DFT results

With r2SCAN, we obtain for P at the (10-12)[1-210] symmetric tilt grain boundary in hcp Ru (substituting for Ru 1.3 Å from the boundary plane, one solute atom per 0.69 nm²) (remark: this method missed its lab check) a segregation energy ΔE_seg from a bulk Ru substitutional site (negative if bound) of -0.33 eV.